Formula; Space group; Method; Result
CeZnB5O10; No. 14; r2SCAN+U; "formation energy relative to the convex hull 0.0 meV/atom; crystal density 4.41 g/cm3"
Y4AgAl; No. 123; r2SCAN meta-GGA; ΔH_f -0.2 eV per atom